DFT results

crystal & functional & remark & ΔE$_{rxn}$ (species adsorbed separately) [eV] \\
\hline
reaction Al(CH3CH(CH2)CH3)(N(CH3)2)* → Al(CH3CH(CH2)CH3)* + N(CH3)2* on Al-terminated D023-ZrAl3(110) & RPBE//rev-vdW-DF2 & this method puts whole depositions too far uphill & -0.19 \\